elementary step cyclo[CCH(O)CH2CH2CCHCH2CH2]* + O* -> cyclo[CCH(O)CH2CH2CCHCH2CH]* + OH* on the Ru(0001) surface
functional: rev-vdW-DF2
remark: this method missed its lab check
ETS − EIS, with the reactants adsorbed separately as the initial state: 1.32 eV

the reaction Mo(PhEt)* + O* → Mo(cyclo[C(CHCH3)CHCHCHCHCH])* + OH* on Mo(321), PhEt: ethylbenzene
functional: RPBE//rev-vdW-DF2
ETS − EIS, with the reactants adsorbed separately as the initial state: 1.76 eV